First-principles data

Ca2V2O7 (P-1), (102) surface / r2SCAN / surface energy γ: 0.6 J m-2
ordered Cd₀.₇₅Zn₀.₂₅Se (I4̄2m), (102) face / r²SCAN+rVV10 / surface energy γ: 0.5 J m-2
Ir3Zn5 (Cmmm), (111) surface / r2SCAN / surface energy γ: 1.7 J m-2
Y₂Mo₃Si₄ (P2₁/c), (110) face / r2SCAN / surface energy γ: 2.0 J m-2
Tb₂Ir₂Ge (C2/c), (010) face / r2SCAN / surface energy γ: 1.4 J m-2
ordered Cd₀.₈Zn₀.₂Se (R3m), (112̄3) face / r2SCAN / surface energy γ: 0.4 J m-2
Sc₂SiTe (I4₁/amd), (001) face / r²SCAN+rVV10 / surface energy γ: 0.8 J m-2
TlO(OH) (Pmn2₁), (010) face / r2SCAN / surface energy γ: 0.7 J m-2
NdNi2Sn2 (P4/nmm), (201) surface, no spin / r2SCAN / surface energy γ: 1.2 J m-2
TiV₂C (Cmcm), (023) face / r2SCAN / surface energy γ: 2.8 J m-2
Ag₂CuAsO₄ (P1), (112) face / r2SCAN (remark: may be polar) / surface energy γ: 0.6 J m-2
HfTa₂Se₆ (C2/m), (201̄) face / r²SCAN+D4 / surface energy γ: 0.1 J m-2
orthorhombic zinc silicon nitride, (010) face / r2SCAN / surface energy γ: 2.2 J m-2
CuAu6Al2 (Fmmm), (010) surface / r²SCAN+rVV10 / surface energy γ: 1.1 J m-2
Ba4CaCuSi8B4O28 (Fmm2), (001) surface / r2SCAN (remark: may be polar) / surface energy γ: 1.3 J m-2
Nb₃Ge₂ (P4/mbm), (201) face / PBEsol / surface energy γ: 2.0 J m-2
La₁₂Ni₆Ga (Im3̄), (211) face, non-spin-polarized / r2SCAN / surface energy γ: 0.9 J m-2
ordered Mg₀.₂Zn₀.₈Se (I4̄), (310) face / r2SCAN / surface energy γ: 0.5 J m-2
Sc2ZrN2 (Immm), (010) surface / r2SCAN / surface energy γ: 1.4 J m-2
Ni2GeSi (P21/m), (001) surface, no spin / r²SCAN+rVV10 / surface energy γ: 1.7 J m-2
GdPdCu4 (F-43m), (311) surface / r2SCAN / surface energy γ: 1.5 J m-2
Al₂AsSe (P4/mmm), (110) face / r2SCAN / surface energy γ: 0.4 J m-2
Pb4Zr3TiO12 (I4mm), (103) surface / r2SCAN / surface energy γ: 1.0 J m-2
Cu₁₆Zn₈Ge₈OS₃₁ (Cm), (201) face / r2SCAN (remark: may be polar) / surface energy γ: 0.6 J m-2
CdSn₂As₂ (R3̄m), (011̄8) face / RPBE / surface energy γ: 0.2 J m-2
Hf₃SnO₈ (P2), (111) face / r2SCAN / surface energy γ: 1.5 J m-2
Li2SnN2 (I-42d), (110) surface / r2SCAN / surface energy γ: 1.4 J m-2
GaAlN2 (P3m1), (01-13) surface / r²SCAN+rVV10 / surface energy γ: 2.9 J m-2
ordered In₁.₅Ga₀.₅O₃ (Ia3̄), (332) face / r2SCAN / surface energy γ: 1.1 J m-2
TiCo2Al5 (I4/mmm), (001) surface / r2SCAN / surface energy γ: 1.9 J m-2
LiRhIn₂ (Fm3̄m), (210) face / r2SCAN / surface energy γ: 1.1 J m-2
Sc₁₆GaGe₇Se₃₂ (P4̄3m), (100) face / PBEsol / surface energy γ: 0.4 J m-2